First-principles data

## Sn2Ge8SeS5Te4 (Amm2)
HSE06 results
remark: doubtful: it includes the strain energy of another functional's geometry
mixing enthalpy with respect to I4mm SnGe4Se3Te2 and I4mm SnGe4S3Te2: 0.369 meV atom⁻¹

## Sn2Ge8Se3S3Te4 (Amm2)
r2SCANh results
remark: doubtful: it includes the strain energy of another functional's geometry
mixing enthalpy with respect to I4mm SnGe4Se3Te2 and I4mm SnGe4S3Te2: 3.245 meV atom⁻¹